DFT results

formula & symmetry & system & theory & remark & result \\
\hline
Ga3As2Sb & Imm2 & -3% biaxial strain in the (100) plane & MACE-MPA-0+D3(BJ) (machine-learned potential) & - & energy relative to the unstrained structure 17.76 meV per atom; avg. in-plane stress (+ = tension) -3.950 GPa \\
CdZn2O3 & Imm2 & +1.5% biaxial strain in the (100) plane, other dimensions held & PET-OMAD-S (machine-learned potential) & - & energy relative to the unstrained structure 5.244 meV per atom; avg. in-plane stress (+ = tension) 4.134 GPa \\
stishovite (silicon dioxide) & - & under +2.4% shear between [001] and [100] & PBE & - & energy relative to the unstrained structure 3.315 meV per atom; τ$_{shear}$ 5.490 GPa \\
Fe$_4$CoNi & Amm2, orthorhombic & under +1.5% shear between [010] and [100] & MEAM (force field) & - & energy relative to the unstrained structure 1.077 meV per atom; τ$_{shear}$ 1.978 GPa \\
YInAlN$_3$ & P3m1, trigonal & -2% equibiaxial strain in (0001) & MACE-MPA-0 (machine-learned potential) & - & energy relative to the unstrained structure 11.19 meV per atom; avg. in-plane stress (+ = tension) -7.657 GPa \\
Tl$_4$O$_3$ & - & 2D sheet, in-plane strain: +1%, biaxial & PET-MAD-S 1.6 (machine-learned potential) & - & energy relative to the unstrained structure 0.616 meV per atom; mean in-plane 2D stress (positive = tensile) 0.506 N/m \\
BiSb$_3$Se$_2$Te$_4$ & Cm, monoclinic & +0.75% strain applied along the [010] axis & PBE+D3(BJ) & - & energy relative to the unstrained structure 0.287 meV per atom; tension-positive uniaxial stress 0.418 GPa \\
IrWO$_5$ & Amm2, orthorhombic & uniaxially strained by +2% along [010], zero transverse strain & PET-MAD-S 1.6 (machine-learned potential) & - & energy relative to the unstrained structure 5.986 meV per atom; tension-positive uniaxial stress 7.158 GPa \\
Sn$_2$MgO$_3$ & P4/nmm, tetragonal & -2.25% equibiaxial strain in (001) & rev-vdW-DF2 & - & energy relative to the unstrained structure 11.99 meV per atom; avg. in-plane stress (+ = tension) -4.755 GPa \\
hcp elemental iron & P6$_3$/mmc, hexagonal & +1.5% strain applied along the [11-20] axis & EAM (force field) & - & energy relative to the unstrained structure 0.474 meV per atom; tension-positive uniaxial stress 0.616 GPa \\
PbRu$_3$O$_8$ & C2/m, monoclinic & -2% strain applied along the [001] axis & GFN1-xTB (tight binding) & - & energy relative to the unstrained structure 1.675 meV per atom; tension-positive uniaxial stress -1.616 GPa \\
Sr₂HfRuO₆ & I4/m & sheared by +1.12% between the [110] and [001] axes & MACE-MPA-0 (machine-learned potential) & doubtful: the cells may differ in a second way, such as a distortion that only some of them made, so their differences needn't come from the stated change & energy relative to the unstrained structure -0.173 meV per atom; τ$_{shear}$ 0.362 GPa \\